Simulation summary

Formula  System  Method  Remark  Ea (forward) [eV]  Activation energy of the reverse reaction [eV]  Reaction energy [eV]
C dangling bond (backed by three Si, a C adatom on the hollow site) near the interface of SiO2 on the polar faces of 4H-SiC (model 4)  0.5 Å into the amorphous SiO2 from interface 1, the Si face, (0001), of 4H-SiC against SiO2, total charge 0, reaction: C• + H2 → C-H + H  hybrid DFT (HSE06)  one path at one site in one model; the released atom ends up bonded, not free; this method missed its lab check  0.41  2.73  -2.32
a Si dangling bond (backed by three O) near the interface of SiO2 on Si(001) (model 2)  2.6 Å into the amorphous SiO2 from interface 1, total charge 0, reaction: Si• + H2O → Si-OH + H  HISS  one path at one site in one model; not checked against measurements  1.11  1.59  -0.48